Simulation summary

Crystal & Space group & System & experiment & Functional & Remark & Result \\
\hline
AlCuPt & - & thin (110)-oriented layer, ca. 8 Å thick & - & LDA & - & near-Fermi-level density of states (DOS, window half-width ≈ 0.2 eV) 0.382 states/eV per atom \\
B2 CuGd & - & - & - & HSEsol & - & near-Fermi-level density of states (DOS, window half-width ≈ 0.2 eV) 0.560 states/eV per atom; degree of spin polarisation around E$_F$ 8.80 %; largest single-site spin moment (m$_{max}$) 7.144 μB \\
WTa$_6$Zr & Pm$\bar{3}$ & - & - & PBEsol & - & cell volume per atom 18.2 Å^3/atom \\
trinickel silicide (Ni$_3$Si) & Pm$\bar{3}$m & Rh at the Ni position (RhNi), site fraction 1/24 & - & r2SCAN & - & near-Fermi-level density of states (DOS, window half-width ≈ 0.4 eV) 0.643 states/eV per atom \\
V$_2$PdTe$_6$ & C2/m & free-standing 2D crystal, number of layers: 2 & - & HSE06+D3(BJ) & - & work function 5.03 eV \\
Al$_2$InP$_3$ & Cc & (010) slab, t$_{film}$ = 11.9 Å & - & HSE06 & - & conduction band minimum below the vacuum level 3.97 eV \\
vanadium(IV) oxide (VO$_2$) & I4/m & (100) slab, t$_{film}$ = 15.0 Å & VO2 (P21/c): work function = 4.81 eV & r2SCAN & - & work function 5.98 eV \\
HfCs$_2$Br$_2$Cl$_3$I & Fmm2 & - & - & PET-OMat-S+D3(BJ) (machine-learned potential) & - & enthalpy of formation -2.08 eV atom⁻¹ \\
SrReF6 & Fm-3m & (110) surface, 9.2 Å film & - & HISS & - & magnetization M 0.38 μB/atom \\
WNbSe$_3$Te & P3m1 & - & - & LDA & - & near-Fermi-level density of states (DOS, window half-width ≈ 0.4 eV) 0.514 states/eV per atom \\
GaTi$_5$ & P2/m & - & - & r2SCAN & - & D$_{calc}$ 5.163 g/cm3; average nearest-neighbor distance 2.843 Å; mean Ga–neighbor distance (12 nearest neighbors) 2.853 Å \\
Bi$_2$AgPt & P$\bar{3}$m1 & - & - & PBEsol & - & near-Fermi-level density of states (DOS, window half-width ≈ 0.2 eV) 0.356 states/eV per atom; mean Fermi velocity ⟨v$_F$⟩ 7.703 10⁵ m/s; G$_{VRH}$ 24.32 GPa; polycrystalline Young's modulus (Hill) 66.77 GPa; c$_{11}$ 118.0 GPa; c$_{12}$ 81.92 GPa \\
Co$_4$Fe$_3$ & - & thin (001)-oriented layer, ~10 Å thick ({100} of the parent cubic lattice), outermost Co replaced by Pd & - & WC & - & magnetization M 1.82 μB/atom \\
ScLi$_3$B$_2$O$_6$ & P2$_1$/c & As at the O position (AsO) (site 3 of 3), site fraction 1/24 & - & DD-RSH-CAM & - & theoretical energy of the lowest unoccupied state relative to the highest occupied state 3.302 eV; total spin moment m$_s$ of the cell 1 μB; largest single-site spin moment (m$_{max}$) 0.253 μB \\
Al$_5$InAs$_3$Sb$_3$ & P3m1 & Si at the Sb position (SiSb) (site 3 of 3), site fraction 1/9 & - & LDA & doubtful & substitutional energy 0.78 eV \\
Zn$_5$NiSc$_6$ & Cmmm & - & - & HISS & - & near-Fermi-level density of states (DOS, window half-width ≈ 0.4 eV) 0.456 states/eV per atom \\
zirconium disulphide (ZrS$_2$) & P6$_3$mc & As at the S position (AsS) (site 1 of 2), site fraction 1/16 & - & LDA & doubtful & total spin moment m$_s$ of the cell 0.000 μB; largest single-site spin moment (m$_{max}$) 0.000 μB \\
MgGeSb$_2$ & P3m1 & (11$\bar{2}$0) slab, t$_{film}$ = 4.4 Å & - & PBEsol & - & theoretical direct gap E$_g$,dir 0.963 eV \\
AgF$_2$H & R$\bar{3}$m & (11$\bar{2}$0) slab, t$_{film}$ = 3.7 Å & - & HSE06@PBE & - & VBM depth below vacuum 8.00 eV \\
SnCuSb$_2$ & I$\bar{4}$2d & neutral vacancy on the Sn sublattice (VSn), 32-atom cell, μ$_i$ = μ$_i$(pure element) & - & HSE06 & doubtful: it includes the strain energy of another functional's geometry & formation enthalpy 2.00 eV \\
PtPd5Ag4 & P4/mmm & (110) surface, 3.9 Å film & - & HSE12s & - & work function 4.71 eV \\
Ir$_3$Fe$_2$ & R$\bar{3}$m & - & - & PET-OMat-S (machine-learned potential) & - & G$_{VRH}$ 138.7 GPa; polycrystalline Young's modulus (Hill) 318.2 GPa; c$_{11}$ 372.7 GPa; c$_{12}$ 50.81 GPa; c$_{13}$ 35.97 GPa; c$_{33}$ 362.1 GPa \\
NiNb$_4$As & P4/mcc & Zr at the Nb position (ZrNb), site fraction 1/16 & - & PET-OMat-S (machine-learned potential) & - & substitutional energy -0.40 eV \\
NiTi$_3$ & Pm$\bar{3}$n & Hf at the Ti position (HfTi), site fraction 1/24 & - & PBEsol & - & substitutional energy 0.31 eV \\